DFT results

## Na2TaNbS6 (R3)
SevenNet-0 (machine-learned potential) results
V/N: 22.6 Å³/atom

## Cs2KInI6 (Fm-3m)
DFT (PBE) results
remark: doubtful
hole eff. mass (directional harmonic avg.): 1.224 m_e

## Pb2CoZnS4 (P4/mmm)
optB86b-vdW results
calculated energy band gap: 0.00 eV

## WC-type MoN (P-6m2)
DFT-LDA results
D(E) averaged from about 0.2 eV below to about 0.2 eV above EF: 0.519 states/eV per atom
mean Fermi velocity ⟨vF⟩: 6.491 10⁵ m/s

## WPt2Si3 (Pmc21)
DFT (PBEsol) results
ΔHf: -0.61 eV per atom

## H2FeO2, sheet
WC results
magnetization M: 0.80 Bohr magnetons per atom

## Ta5Ge3 (I4/mcm), -0.5% biaxial strain in the (001) plane
DFT (r2SCAN) results
D(E) averaged from about 0.4 eV below to about 0.4 eV above EF: 0.347 states/eV per atom
elastic strain energy: 1.086 meV/atom
mean in-plane stress σ∥ (positive = tensile): -2.043 GPa

## molybdenum disulfide, ultrathin sheet
r²SCAN+rVV10+SOC results
VBM depth below vacuum: 6.13 eV